With DFT (r2SCAN), we obtain for a H(i) center in diamond-cubic Ge in Fd-3m, No. 227 (charge +1) (remark: rough, as an atom is too loosely held to be harmonic) a stretching force constant between hydrogen and each of its 2 nearest germanium atoms of 5.6 eV/Å² and a radial force constant per pair for the 3rd to 8th shortest H–Ge distances of 0.4 eV/Å².